Crystal  Space group  Functional  Modulus of elasticity in shear [GPa]  Elastic modulus [GPa]  Poisson's ratio  Density [g/cm^3]  B [GPa]  Universal anisotropy
trigonal Ca2MgC3O9  P31c, no. 159  r2SCAN meta-GGA  31.2  84.1  0.35  2.80  89.8  1.4